First-principles data

K2VO3 (space group Cmcm, No. 63)
functional: r2SCAN+DMFT on the frontier bands at 600 K, paramagnetic
Eg (paramagnetic, frontier-band DMFT): 3.34 eV
long-lived local moment from DMFT on the frontier bands: 1 μB

orthorhombic CaVO3 (space group Pnma)
functional: r2SCAN+DMFT on the frontier bands at 600 K, paramagnetic
Eg (paramagnetic, frontier-band DMFT): 0.0 eV